Simulation summary

Crystal	Symmetry	Method	Remark	Result
Nb3 Ta1 Ti2	P3m1	MACE-MPA-0 (machine-learned potential)	-	shear modulus (VRH average) 27.06 GPa; Hill Young's modulus E_H 76.37 GPa; elastic modulus C11 181.4 GPa; elastic modulus C12 134.0 GPa; elastic modulus C13 121.3 GPa; elastic modulus C33 175.8 GPa
Al2 La1 Pd4 Y1	P-6m2	PET-OMat-S (machine-learned potential)	-	shear modulus (VRH average) 34.18 GPa; Hill Young's modulus E_H 91.29 GPa; elastic modulus C11 154.1 GPa; elastic modulus C12 84.37 GPa; elastic modulus C13 57.21 GPa; elastic modulus C33 133.9 GPa
Sr4N2HCl	R-3m	GGA-PBEsol	-	shear modulus (VRH average) 31.65 GPa; Hill Young's modulus E_H 77.88 GPa; elastic modulus C11 104.0 GPa; elastic modulus C12 29.60 GPa; elastic modulus C13 24.34 GPa
LaAuO3	Ama2	SevenNet-l3i5 (machine-learned potential)	-	shear modulus (VRH average) 39.85 GPa; Hill Young's modulus E_H 105.0 GPa; Poisson's ratio (Voigt–Reuss–Hill average) 0.317; longitudinal wave speed c_L in a polycrystal 4.261 km/s; transverse sound velocity v_t of the polycrystalline aggregate 2.204 km/s; Debye temperature from elastic wave velocities 294.4 K
Lu2 Nb1 O8 P1	P-42m	GGA-PBEsol	-	shear modulus (VRH average) 52.29 GPa; Hill Young's modulus E_H 142.3 GPa; highest Γ-point phonon frequency of the simulation cell 908.6 cm-1; Poisson's ratio (Voigt–Reuss–Hill average) 0.361; longitudinal wave speed c_L in a polycrystal 5.634 km/s; transverse sound velocity v_t of the polycrystalline aggregate 2.630 km/s
K2 Pb1 Sb2 Sn1	P3m1	DFT-LDA	-	shear modulus (VRH average) 14.93 GPa; Hill Young's modulus E_H 37.32 GPa; elastic modulus C11 50.24 GPa; elastic modulus C12 17.43 GPa; elastic modulus C13 15.73 GPa
Ag1 Al2 Cu1	Cm	SevenNet-0 (machine-learned potential)	-	shear modulus (VRH average) 17.98 GPa; Hill Young's modulus E_H 51.15 GPa; Poisson's ratio (Voigt–Reuss–Hill average) 0.423; longitudinal wave speed c_L in a polycrystal 4.671 km/s; transverse sound velocity v_t of the polycrystalline aggregate 1.708 km/s; Debye temperature from elastic wave velocities 233.2 K
B4As3P	P-43m	PET-OMAD-S (machine-learned potential)	-	shear modulus (VRH average) 113.0 GPa; Hill Young's modulus E_H 267.3 GPa; highest Γ-point phonon frequency of the simulation cell 740.2 cm-1; mixing energy relative to BP and BAs in the F-43m structure 10.67 meV atom⁻¹; Poisson's ratio (Voigt–Reuss–Hill average) 0.183; Vickers hardness H_V from an empirical formula 17.05 GPa
Cs1 Na2 P1	R-3m	PET-MAD-S 1.6 (machine-learned potential)	-	shear modulus (VRH average) 9.96 GPa; Hill Young's modulus E_H 24.48 GPa; elastic modulus C11 53.67 GPa; elastic modulus C12 9.59 GPa; elastic modulus C13 0.63 GPa; elastic modulus C33 22.01 GPa
LiCuP2	C2/m	PET-MAD-S 1.6 (machine-learned potential)	-	shear modulus (VRH average) 22.34 GPa; Hill Young's modulus E_H 56.48 GPa; Poisson's ratio (Voigt–Reuss–Hill average) 0.264; longitudinal wave speed c_L in a polycrystal 4.756 km/s; transverse sound velocity v_t of the polycrystalline aggregate 2.693 km/s; Debye temperature from elastic wave velocities 341.2 K
CuGeSbTe	R3m	SevenNet-0 (machine-learned potential)	-	shear modulus (VRH average) 8.56 GPa; Hill Young's modulus E_H 24.23 GPa; elastic modulus C11 65.92 GPa; elastic modulus C12 46.22 GPa; elastic modulus C13 37.40 GPa; elastic modulus C33 56.88 GPa
Al1 Ba2 Bi1 O6	Fm-3m	SevenNet-0 (machine-learned potential)	-	shear modulus (VRH average) 76.63 GPa; Hill Young's modulus E_H 190.5 GPa; Poisson's ratio (Voigt–Reuss–Hill average) 0.243; longitudinal wave speed c_L in a polycrystal 5.617 km/s; transverse sound velocity v_t of the polycrystalline aggregate 3.274 km/s; Debye temperature from elastic wave velocities 447.6 K
Bi1 Nb3 Ta2	Amm2	SevenNet-l3i5 (machine-learned potential)	doubtful: it relaxed to a cell whose proportions differ from the given one's by over 8%	shear modulus (VRH average) 16.32 GPa; Hill Young's modulus E_H 47.44 GPa; highest Γ-point phonon frequency of the simulation cell 175.6 cm-1; mixing energy relative to Nb₅Bi and Ta₅Bi in the Cmmm structure 24.15 meV atom⁻¹; Poisson's ratio (Voigt–Reuss–Hill average) 0.453; longitudinal wave speed c_L in a polycrystal 3.961 km/s
Br6 Ti1 V1	P-31m	rVV10	-	shear modulus (VRH average) 8.80 GPa; Hill Young's modulus E_H 22.65 GPa; elastic modulus C11 28.83 GPa; elastic modulus C12 8.47 GPa; elastic modulus C13 6.13 GPa; elastic modulus C33 70.24 GPa
RbKS	F-43m	GGA-PBEsol	-	shear modulus (VRH average) 8.44 GPa; Hill Young's modulus E_H 22.01 GPa; elastic modulus C11 33.39 GPa; elastic modulus C12 11.47 GPa; elastic modulus C44 7.07 GPa
Cu1 Hf1 In1 Pd1	F-43m	PET-OMat-S (machine-learned potential)	-	shear modulus (VRH average) 37.71 GPa; Hill Young's modulus E_H 103.2 GPa; elastic modulus C11 151.3 GPa; elastic modulus C12 120.8 GPa; elastic modulus C44 67.96 GPa; Poisson's ratio (Voigt–Reuss–Hill average) 0.369
Hf2 Ni1 Sn3	R-3m	PET-OMat-S (machine-learned potential)	-	shear modulus (VRH average) 36.80 GPa; Hill Young's modulus E_H 98.17 GPa; elastic modulus C11 131.2 GPa; elastic modulus C12 78.15 GPa; elastic modulus C13 62.29 GPa; elastic modulus C33 238.3 GPa
Mn2 N1	Pnnm	PET-OMat-S (machine-learned potential)	-	shear modulus (VRH average) 90.09 GPa; Hill Young's modulus E_H 218.2 GPa; Poisson's ratio (Voigt–Reuss–Hill average) 0.211; longitudinal wave speed c_L in a polycrystal 5.921 km/s; transverse sound velocity v_t of the polycrystalline aggregate 3.583 km/s; Debye temperature from elastic wave velocities 551.5 K
Co1 O6 Pb1 Ru1	P312	MACE-MPA-0 (machine-learned potential)	-	shear modulus (VRH average) 33.02 GPa; Hill Young's modulus E_H 85.88 GPa; elastic modulus C11 172.9 GPa; elastic modulus C12 85.00 GPa; elastic modulus C13 44.85 GPa; elastic modulus C33 62.15 GPa
Ca1 F6 Hg1 Sr1	Imm2	GGA-PBEsol	-	shear modulus (VRH average) 27.88 GPa; Hill Young's modulus E_H 75.44 GPa; highest Γ-point phonon frequency of the simulation cell 354.1 cm-1; mixing energy relative to Ca₂HgF₆ and Sr₂HgF₆ in the Immm structure 4.810 meV atom⁻¹; Poisson's ratio (Voigt–Reuss–Hill average) 0.353; longitudinal wave speed c_L in a polycrystal 4.663 km/s
Ge1 Hg1 Li2 S2 Te2	C2	MACE-MPA-0 (machine-learned potential)	-	shear modulus (VRH average) 11.44 GPa; Hill Young's modulus E_H 29.69 GPa; Poisson's ratio (Voigt–Reuss–Hill average) 0.297; longitudinal wave speed c_L in a polycrystal 2.899 km/s; transverse sound velocity v_t of the polycrystalline aggregate 1.556 km/s; Debye temperature from elastic wave velocities 173.2 K
Al1 As2 Ga2 P1	Imm2	PET-OMAD-S (machine-learned potential)	-	shear modulus (VRH average) 38.17 GPa; Hill Young's modulus E_H 96.83 GPa; Poisson's ratio (Voigt–Reuss–Hill average) 0.269; Vickers hardness H_V from an empirical formula 5.763 GPa; longitudinal wave speed c_L in a polycrystal 5.242 km/s; transverse sound velocity v_t of the polycrystalline aggregate 2.949 km/s
Au4 Cu1 Ni1	P4/mmm	EAM (force field)	-	shear modulus (VRH average) 36.07 GPa; Hill Young's modulus E_H 100.2 GPa; elastic modulus C11 208.2 GPa; elastic modulus C12 112.7 GPa; elastic modulus C13 139.3 GPa; elastic modulus C33 158.1 GPa
As1 Ba4 Bi1 Sb2 Zn2	Pm	PET-MAD-S 1.6 (machine-learned potential)	-	shear modulus (VRH average) 13.46 GPa; Hill Young's modulus E_H 35.42 GPa; Poisson's ratio (Voigt–Reuss–Hill average) 0.316; longitudinal wave speed c_L in a polycrystal 2.957 km/s; transverse sound velocity v_t of the polycrystalline aggregate 1.534 km/s; Debye temperature from elastic wave velocities 156.2 K
Cu1 Ta3 Zn2	P4/mmm	MACE-MPA-0 (machine-learned potential)	-	shear modulus (VRH average) 58.41 GPa; Hill Young's modulus E_H 155.9 GPa; elastic modulus C11 252.4 GPa; elastic modulus C12 117.7 GPa; elastic modulus C13 126.3 GPa; elastic modulus C33 183.4 GPa
As2 Ga1 In4 P3	Imm2	GGA-PBEsol	-	shear modulus (VRH average) 32.26 GPa; Hill Young's modulus E_H 82.91 GPa; Poisson's ratio (Voigt–Reuss–Hill average) 0.285; Vickers hardness H_V from an empirical formula 4.871 GPa; longitudinal wave speed c_L in a polycrystal 4.607 km/s
Sr2Ir2InSi	P4mm	PET-OMat-S (machine-learned potential)	-	shear modulus (VRH average) 34.41 GPa; Hill Young's modulus E_H 82.26 GPa; elastic modulus C11 136.3 GPa; elastic modulus C12 26.69 GPa; elastic modulus C13 19.80 GPa; elastic modulus C33 48.77 GPa
Ba1 Ca1 Cu2 P2	P-3m1	HSE	-	shear modulus (VRH average) 48.34 GPa; Hill Young's modulus E_H 117.1 GPa; elastic modulus C11 155.3 GPa; elastic modulus C12 33.93 GPa; elastic modulus C13 34.58 GPa; elastic modulus C33 101.8 GPa
LaGe2NbO8	I-4m2	PET-OMat-S (machine-learned potential)	-	shear modulus (VRH average) 57.36 GPa; Hill Young's modulus E_H 153.7 GPa; elastic modulus C11 271.4 GPa; elastic modulus C12 58.39 GPa; elastic modulus C13 110.4 GPa; elastic modulus C33 368.4 GPa
B2 Co3 Fe1	Fmm2	MACE-MPA-0 (machine-learned potential)	-	shear modulus (VRH average) 131.5 GPa; Hill Young's modulus E_H 332.6 GPa; highest Γ-point phonon frequency of the simulation cell 518.6 cm-1; Poisson's ratio (Voigt–Reuss–Hill average) 0.265; longitudinal wave speed c_L in a polycrystal 7.138 km/s; transverse sound velocity v_t of the polycrystalline aggregate 4.039 km/s
Tl4As3Bi	P-43m	MACE-MPA-0 (machine-learned potential)	-	shear modulus (VRH average) 5.07 GPa; Hill Young's modulus E_H 14.44 GPa; elastic modulus C11 38.01 GPa; elastic modulus C12 28.13 GPa; elastic modulus C44 5.16 GPa; Poisson's ratio (Voigt–Reuss–Hill average) 0.423
Cd1 Ir4 Si2 Sr4 Tl1	I4mm	PET-OMat-S (machine-learned potential)	-	shear modulus (VRH average) 31.24 GPa; Hill Young's modulus E_H 76.67 GPa; elastic modulus C11 129.5 GPa; elastic modulus C12 28.89 GPa; elastic modulus C13 23.41 GPa; elastic modulus C33 51.92 GPa